DFT results

r²SCAN+rVV10 with HSE06 band edges predicts that the cubic Li2Te (111)/cubic Li2S (111) heterointerface has a barrier height for holes going from Li2Te to Li2S of 0.811 eV and a barrier height for electrons going from Li2S to Li2Te of -0.594 eV. r²SCAN+rVV10 predicts that Sc5Co2Bi (space group P4/mmm) has an elastic shear modulus of 46 GPa and a Young's modulus E of 114 GPa. r²SCAN+rVV10 with HSE06 band edges predicts that tetragonal CuAl2 (101) on top of cubic Si (100) (remark: this method failed a lab check: a barrier's change between two metals on one substrate) has an n-type Schottky barrier of 0.551 eV and a p-type Schottky barrier of 0.565 eV. r²SCAN predicts that CaTi3N4 (space group R-3m) has a formation enthalpy of -1.8 eV atom⁻¹.